Calculated properties

Cu2ZnTiS4 in #31 by HSE06 hybrid DFT -> median energy of the optical transitions 5.145 eV
Al5GaN5P in #146 by B1WC -> median energy of the optical transitions 8.214 eV
MgGa2GeN4 in #38 by mTASK -> median energy of the optical transitions 9.013 eV
CdGeAsP in #24 by r2SCAN meta-GGA -> median energy of the optical transitions 3.629 eV, energy of mixing from CdGeP2 and CdGeAs2 in the I-42d structure 6.015 meV/atom
K2Li2TiS4 in P1 by HSE06 hybrid DFT -> median energy of the optical transitions 6.707 eV
B4AsP3 in #215 by r²SCANh -> median energy of the optical transitions 6.828 eV
pyrochlore Lu2Ti2O7 by DFT (PBEsol) -> median energy of the optical transitions 6.873 eV
AgLiCdSiS4 in #82 by optB86b-vdW -> median energy of the optical transitions 5.915 eV
Ag2CdSnTe3Se in #8 by HSE06 hybrid DFT -> median energy of the optical transitions 4.499 eV
Mg2NF in #227 by LC-ωPBE -> median energy of the optical transitions 15.45 eV
YLuO3 in #62 by HSE06 hybrid DFT -> median energy of the optical transitions 10.54 eV
ZnV2O6 in C2 by HSE06 hybrid DFT -> median energy of the optical transitions 7.218 eV
K2Li2TiSe4 in #21 by HSE06 hybrid DFT -> median energy of the optical transitions 6.527 eV
Ag6AsPO8 in #146 by HSE06 hybrid DFT (remark: doubtful) -> median energy of the optical transitions 9.817 eV, energy of mixing from Ag3PO4 and Ag3AsO4 in the R3c structure 2.502 meV/atom
YCuMoWO8 in #1 by DFT (PBEsol) -> median energy of the optical transitions 5.077 eV, energy of mixing from YCuW2O8 and YCuMo2O8 in the P-1 structure -2.425 meV/atom
alpha-PbO2-type GeO2 by r2SCAN meta-GGA -> median energy of the optical transitions 11.34 eV
Mg2SbAsSe6 in #146 by r²SCAN+D3(BJ) -> median energy of the optical transitions 4.473 eV, energy of mixing from MgSbSe3 and MgAsSe3 in the R-3 structure 2.277 meV/atom
Ag2B2TeSe3 in P1 by evGW0@PBEsol -> median energy of the optical transitions 5.200 eV
ZnCdSe2 in Pmn21 by MVS -> median energy of the optical transitions 6.336 eV
Si2Sb2Te3S3 in #1 by rev-vdW-DF2 -> median energy of the optical transitions 2.742 eV, energy of mixing from SiSbTe3 and SiSbS3 in the R-3 structure 19.84 meV/atom, hole mass (harmonic mean over directions) 0.648 m_e
KNa3H4S4 in P1 by HSE06 hybrid DFT -> median energy of the optical transitions 8.730 eV
Sr2BiNbO6 in #146 by r2SCAN meta-GGA -> median energy of the optical transitions 6.780 eV
Rb2CdZnF6 in #225, Cd-site Hg (HgCd), on 1 of 4 sublattice sites by DFT (PBEsol) -> median energy of the optical transitions 12.94 eV
rock salt MgSe in #225 by M06-SX -> median energy of the optical transitions 7.031 eV
BeZn2Hg2Te5 in #6 by HSE06 hybrid DFT -> median energy of the optical transitions 4.725 eV
Mg2Sn3GeO6 in #8 by DFT (PBEsol) -> median energy of the optical transitions 4.800 eV
Si2As2O in #36 by HSE06 hybrid DFT -> median energy of the optical transitions 5.482 eV
GaAlInN3 in #9 by LAK -> median energy of the optical transitions 7.992 eV
MgSnP2O8 in #12 by HSE06 hybrid DFT -> median energy of the optical transitions 14.07 eV
Zn8S2TeSe5 in #6 by LC-ωPBE -> median energy of the optical transitions 11.62 eV
Se4TeO in #5 by r²SCAN+rVV10 -> median energy of the optical transitions 3.374 eV
tetragonal YNbO4 in #88 by r2SCAN meta-GGA -> median energy of the optical transitions 8.588 eV